bare amorphous Al2O3, surface Al atom (bonded to 3 O, and to C of the adsorbate; 0.1 Å below the adsorbate-free surface's top heavy atom) beside reacted InMe3 (split into C2H6In (on O) and CH3 (on Al)), coverage 0.90 per nm² | r2SCAN+rVV10 (remark: one small patch, and a learned potential made the glass; other products may be lower) | smallest bond length d(Al–O): 1.76 Å | longest Al–O bond length: 1.83 Å | Al–C bond length to the adsorbate: 1.97 Å